Computed values

tetragonal MnPt2Au in I4/mmm; DFT-r2SCAN; states at Fermi level with spin-orbit coupling: 0.57 per eV per atom
orthorhombic CaPd5Au7 in Imm2; DFT-r2SCAN; states at Fermi level with spin-orbit coupling: 0.43 per eV per atom
orthorhombic Y6Ir5 in Immm; DFT-r2SCAN; states at Fermi level with spin-orbit coupling: 0.38 per eV per atom; cohesive energy with spin-orbit coupling: 5.96 eV/atom
Ti4Ta2In3N3 in C2/c; DFT-r2SCAN; states at Fermi level with spin-orbit coupling: 0.49 per eV per atom
monoclinic Y4SnAsTe2 in P2/m; r2SCAN+rVV10; states at Fermi level with spin-orbit coupling: 0.26 per eV per atom
hexagonal La3CuAl3Sn2 in P-62m; DFT-r2SCAN; states at Fermi level with spin-orbit coupling: 0.45 per eV per atom
tetragonal TaRu2Rh in P4/mmm; DFT-r2SCAN; states at Fermi level with spin-orbit coupling: 0.93 per eV per atom; cohesive energy with spin-orbit coupling: 6.60 eV/atom
rhombohedral ordered Hf0.75Ti0.25Al2 in R3m; DFT-r2SCAN; states at Fermi level with spin-orbit coupling: 0.24 per eV per atom; cohesive energy with spin-orbit coupling: 4.76 eV/atom
triclinic Ag2Te2Se3 in P-1; r2SCAN+rVV10; states at Fermi level with spin-orbit coupling: 0.33 per eV per atom
trigonal YAu2Zn2Ga in P-3m1; DFT-r2SCAN; states at Fermi level with spin-orbit coupling: 0.34 per eV per atom
tetragonal Pd4Au3Sn in I4/mmm; DFT-r2SCAN; states at Fermi level with spin-orbit coupling: 0.37 per eV per atom
Ca2Rh3IrSi4 in P-4m2; DFT-r2SCAN; states at Fermi level with spin-orbit coupling: 0.43 per eV per atom; cohesive energy with spin-orbit coupling: 5.45 eV/atom
RhPd8Au2 in C2/m; DFT-r2SCAN; states at Fermi level with spin-orbit coupling: 1.09 per eV per atom
rhombohedral BaSrAuI in R3m; r2SCAN+rVV10; states at Fermi level with spin-orbit coupling: 0.04 per eV per atom
cubic Fe2RhSn in F-43m; DFT-r2SCAN; states at Fermi level with spin-orbit coupling: 0.57 per eV per atom
tetragonal Ca2VPt7P3 in I-4m2; DFT-r2SCAN; states at Fermi level with spin-orbit coupling: 0.40 per eV per atom; cohesive energy with spin-orbit coupling: 5.14 eV/atom